Calculated properties

According to DFT-r2SCAN, Zr2BiSb (zirconium bismuth antimonide) (space group R3m) (-0.75% axial strain in the [0001] direction) has a density of states within about 0.2 eV of the Fermi level of 0.287 states/eV per atom, a mean Fermi velocity of 2.925 10⁵ m/s, an energy relative to the unstrained cell of 0.321 meV/atom and a uniaxial stress, positive in tension of -0.551 GPa.
According to r²SCAN+D3(BJ)-ATM, Sr5CdO6 (strontium cadmium oxide) (space group C2/m) has a calculated band gap of 3.27 eV.
At the DFT-PBEsol level, Hf2CN4 (space group P-3m1) shows an energy of formation of -1.26 eV per atom.
According to DFT-PBEsol, MgBeZn2S4 (space group R3m) has a hole mass (harmonic mean over directions) of 0.522 m_e, a shear modulus (Hill average) of 30.34 GPa, a Young's modulus (Hill average) of 80.25 GPa, an elastic constant C11 of 121.0 GPa and an elastic constant C12 of 52.67 GPa.
At the DFT-PBEsol level, anti-ThCr2Si2-type BiGd2O2 (+1% axial strain in the [001] direction) shows a mean transverse strain of -0.186 %.
According to rVV10, Te4Sb3AsI4 (space group Cm) has an energy of formation of -0.38 eV per atom.
According to DFT-r2SCAN, hexagonal-diamond germanium (-3% axial strain in the [1-100] direction) has a mean transverse strain of 0.561 %.
At the DFT-r2SCAN level, SrCaO2 (space group P-4m2) shows a density of 3.376 g/cm³, a mean distance to the nearest neighbour of 2.308 Å, a mean distance from Ca to its 4 nearest neighbours of 2.278 Å and a mean distance from Sr to its 4 nearest neighbours of 2.398 Å.
According to DFT-PBEsol, Sc2SSe2 (space group Immm) has a lowest optical phonon at the zone centre (negative if imaginary) of 107.0 cm⁻¹.
According to DFT-PBEsol, Sr2Ca (space group I4/mmm) has a resistivity from phonons at 300 K (in the basal plane) of 27.97 μΩ cm, a resistivity from phonons at 300 K (along c) of 31.18 μΩ cm, an electron-phonon coupling constant λ of 0.201 and an electrons' mean free path at 300 K of 13.92 nm.
At the PET-OMAD-S (machine-learned potential) level, Zr2PdN (zirconium palladium nitride) (space group R3m) shows an elastic constant C44 of 45.14 GPa, a Poisson's ratio (Hill average) of 0.348, a longitudinal speed of sound in a polycrystal of 5.306 km/s, a transverse speed of sound in a polycrystal of 2.562 km/s and an elastic Debye temperature of 345.9 K.
At the DSH level, K6Au2Se3S (space group R3) shows a calculated band gap of 4.34 eV.
At the BEEF-vdW level, WSSe (space group R3m) (biaxially strained by +1.5% in the (0001) plane) shows a lowest optical phonon at the zone centre (negative if imaginary) of 192.4 cm⁻¹.
According to DFT-r2SCAN, RhAg2CuAl4 intermetallic (space group P3m1) has an energy of formation of -0.30 eV per atom.
At the DFT-r2SCAN level, LaAgAuSi2 (lanthanum silver gold silicide) (space group F222) shows a volume of 19.6 Å³ per atom.
At the DFT-HSE06 level, W3Hf3Ge2Si (space group P-62m) shows a bulk modulus of 197 GPa.
At the DFT-HSE06 level, ordered Hf0.5Ti1.5P (space group I4mm) shows a density of states within about 0.2 eV of the Fermi level of 0.387 states/eV per atom.
At the DFT-r2SCAN level, Hf2O (hafnium oxide) (space group Pnnm) shows a density of states within about 0.2 eV of the Fermi level of 0.268 states/eV per atom, a Drude plasma energy (mean over directions) of 3.147 eV and a resistivity times mean free path, ρλ (mean over directions) of 25.85 10⁻¹⁶ Ω m².
At the DFT-HSE06 level, Rb2ZnSnTe4 (rubidium zinc tin telluride) (space group I-42m) (remark: without LO-TO splitting) shows a top optical phonon of 204 cm⁻¹.
At the B3PW91 level, Y3Sc2GaN6 (yttrium scandium gallium nitride) (space group Cmmm) shows a calculated smallest direct gap of 1.753 eV.
According to DFT-r2SCAN, MnCoPtAl intermetallic (space group F-43m) has a lowest optical phonon at the zone centre (negative if imaginary) of 184.0 cm⁻¹.
According to r²SCAN+SOC, Ti2NbPt intermetallic (space group Fm-3m) has a density of states within about 0.2 eV of the Fermi level of 0.991 states/eV per atom and a mean Fermi velocity of 2.674 10⁵ m/s.
According to DFT-HSE06, Ru2LaGeP (space group I4mm) (biaxially strained by +1% in the (001) plane) has a density of states within about 0.2 eV of the Fermi level of 0.323 states/eV per atom, an energy relative to the unstrained cell of 3.496 meV/atom and a mean in-plane stress, positive in tension of 3.237 GPa.
At the DFT-HSE06 level, SrIr2Si2 (strontium iridium silicide) (space group I4/mmm) shows a density of states within about 0.2 eV of the Fermi level of 0.206 states/eV per atom, a shear modulus (Hill average) of 99.62 GPa, a Young's modulus (Hill average) of 235.2 GPa, an elastic constant C11 of 305.9 GPa, an elastic constant C12 of 105.6 GPa and an elastic constant C13 of 58.03 GPa.
At the PET-MAD-S 1.6 (machine-learned potential) level, SrB2PtO6 (space group R-3) (+3% (11-20) biaxial strain, out-of-plane dimension fixed) shows an energy relative to the unstrained cell of 16.16 meV/atom and a mean in-plane stress, positive in tension of 6.944 GPa.
According to DFT-r2SCAN, Pb7S5Se2 (space group R-3m) (remark: doubtful) has a mean electron mass of 0.17 electron masses.
At the DFT-HSE06 level, CoAuP (space group P4/nmm) shows a density of states within about 0.2 eV of the Fermi level of 0.241 states/eV per atom.
According to DFT-r2SCAN, Li2LaYTe4 (lithium lanthanum yttrium telluride) (space group P2/m) has an energy of formation of -1.57 eV per atom.
According to DFT-PBEsol, NbVC (niobium vanadium carbide) (space group P2_1/m) has an energy of formation of -0.48 eV per atom.
At the PBEsol+DMFT level, VSSe (space group P3m1) shows a largest lasting moment of a d shell in the paramagnet of 0.534 μB, a largest instantaneous moment of a d shell of 1.853 μB and a mass enhancement of the quasiparticles of 1.537.
At the DFT (LDA) level, ZrMoN2 (space group P-6) shows a calculated band gap of 0.00 eV.
At the DFT-HSE06 level, Cu3In intermetallic (space group Pm-3m) shows a lowest optical phonon at the zone centre (negative if imaginary) of 110.7 cm⁻¹.